Simulation summary

[ωB97M-V without VV10//ωB97X-D3(BJ)] gaseous V(SiH3)3, name: tris(silyl)vanadium: electric dipole moment = 4.25 D
[r²SCAN] a-InGaZnO (In:Ga:Zn = 1:3:2), In atom (neighbours O at 2.09, 2.10, 2.16, 2.19 and 2.23 Å; nearest metal Ga at 3.16 Å; 2.49 Å from the defect) at an O vacancy (charge +1; the missing O was bonded to 3 In and 1 Ga; nearest metals Ga at 1.8 Å, In at 2.4 Å, In at 2.5 Å, In at 2.6 Å and Zn at 3.0 Å) (remark: a learned potential made the glass; this form is never the stable one in HSE06): s-channel spin population in the atom's projector augmented-wave sphere = 0.003 electrons, p spin population ρp inside the atom's PAW sphere = 0.001 electrons, net spin of d character in the atom's projector augmented-wave sphere = 0.002 electrons
[r²SCAN+rVV10] β-Si3N4(0001) with 6.0 NH2 and 6.0 NH per nm², band of the antisymmetric N-H stretch of weakly hydrogen-bonded NH2 bonded to Hf and Si (one mode per cell) at the reacting site before the step N-HfCl3* + NH3 → N-HfCl2(NH2)* + HCl (earlier: HfCl4 binds at N-H and loses Cl as HCl), 1.5 nm² cell (remark: not checked against measurements): IR intensity per cell from the dynamic dipole normal to the surface = 10 km/mol
[HSE06 on r²SCAN geometries] amorphous In-Ga-Zn oxide (In:Ga:Zn = 2:3:1), O atom (neighbours Ga at 1.83 Å (which has 4 O), Ga at 1.84 Å (3 O), Zn at 1.95 Å (4 O); 2.42 Å from the defect) at an O vacancy (charge +1; the missing O was bonded to 2 In and 1 Ga; nearest metals Ga at 1.8 Å, In at 2.5 Å, In at 2.5 Å, Zn at 2.9 Å and Ga at 3.0 Å) (remark: not checked against measurements; a learned potential made the glass; it may ionize in a larger cell; this form is never the stable one in HSE06): ¹⁷O a_iso = -109 MHz, oxygen-17 principal hyperfine parameter A of smallest magnitude = -100 MHz, oxygen-17 principal hyperfine parameter A of intermediate magnitude = -100 MHz, principal ¹⁷O hyperfine coupling constant of largest magnitude = -128 MHz
[r²SCAN+rVV10] glassy InGaZnO4, one H2O molecule, most favorable site in one cell, center to nearest glass atom 2.09 Å before insertion, shortest contact after insertion 1.45 Å for H–O, no thermal motion (remark: a learned potential made the glass; for the intact gas, which may also react with the glass): sum of the net Bader charges of the molecule's atoms = -0.02 e, max. bond length (molecule) = 1.017 angstrom, displacement of the most displaced atom of the amorphous host = 0.45 angstrom, ΔE_strain of the amorphous host = 0.61 eV
[r²SCAN on HSE06 geometries] zincblende SiC, oxygen-vacancy pair (O_C–V_Si), 3C host, spin-1 defect in charge state 0, symmetry close to C_3v (remark: such values missed their lab check; not corrected for spin contamination): DSS = 2105 MHz, absolute value of the rhombic ZFS parameter E (spin-spin part) = 0.00 MHz
[rev-vdW-DF2] splitting of surface-bound MoNI2 into surface-bound MoNI and one iodine adatom on the (001) face of beta-Mo2N terminated by molybdenum and nitrogen (remark: this method puts whole depositions too far uphill): reaction energy with each species adsorbed separately = -0.56 eV
[scalar-relativistic r²SCAN] neutral Cu atom interacting with a neutral Zr atom in vacuum, spin-polarized (unrestricted), lowest state found: spin-squared expectation value ⟨S²⟩ at 0.25 Å = 0.75, spin-squared expectation value ⟨S²⟩ at 0.3 Å = 0.76, spin-squared expectation value ⟨S²⟩ at 0.35 Å = 0.75, spin-squared expectation value ⟨S²⟩ at 0.4 Å = 0.75, spin-squared expectation value ⟨S²⟩ at 0.45 Å = 0.76, spin-squared expectation value ⟨S²⟩ at 0.5 Å = 0.76
[scalar-relativistic r²SCAN] neutral Co atom interacting with a neutral Ge atom in vacuum, lowest state found, positive when the dipole vector (− to +) points toward Ge: dipole moment μ at an interatomic distance of 0.25 Å = -2.41 D, dipole moment μ at an interatomic distance of 0.3 Å = -0.69 D, dipole moment μ at an interatomic distance of 0.35 Å = 0.36 D, dipole moment μ at an interatomic distance of 0.4 Å = 0.70 D, dipole moment μ at an interatomic distance of 0.45 Å = 0.90 D, dipole moment μ at an interatomic distance of 0.5 Å = 1.07 D
[transition-state theory on rev-vdW-DF2//r²SCAN+rVV10] hydrogen-covered Si0.75Ge0.25 (001) surface with 2×1 periodicity, apart from the reaction site, reaction SiH2Cl2(g) → SiH2Cl* + Cl* (dissociative adsorption) at the two atoms of one dimer (bare Si and bare Si), surface supercell of 2.41 nm² (remark: r2SCAN+rVV10 missed its lab check on barriers; one random arrangement of the alloy): common logarithm of the barrier-crossing frequency per free site, in s⁻¹, from the gas at 1 Torr and 400 °C = 2.8, common logarithm of the barrier-crossing frequency per free site, in s⁻¹, from the gas at 1 Torr and 600 °C = 2.5, common logarithm of the barrier-crossing frequency per free site, in s⁻¹, from the gas at 1 Torr and 800 °C = 2.4, common logarithm of the barrier-crossing frequency per free site, in s⁻¹, from the gas at 1 Torr and 1000 °C = 2.3, lg(k/s⁻¹), adsorbed state → TS, at 400 °C = 11.1, lg(k/s⁻¹), adsorbed state → TS, at 600 °C = 11.3
[a collision-limit estimate on r²SCAN-D4//PBE0-D3(BJ)] gas-phase reaction Si(NMe2)3(OMe) → Si(NMe2)3 + OMe (remark: not checked against measurements): log10 of the upper limit to the high-pressure-limit rate constant (s⁻¹) at 200 °C = -31.6, log10 of the upper limit to the high-pressure-limit rate constant (s⁻¹) at 300 °C = -22.7, log10 of the upper limit to the high-pressure-limit rate constant (s⁻¹) at 400 °C = -16.4
[HSE06 on r²SCAN geometries] a-InGaZnO (In:Ga:Zn = 1:1:2), O atom (bonded to 2 Ga and 1 Zn at 1.84 to 1.96 Å), non-defective cell, melt-quench realization 4 (remark: such values missed their lab check; a learned potential made the glass): oxygen-17 quadrupolar coupling C_Q = 5.71 MHz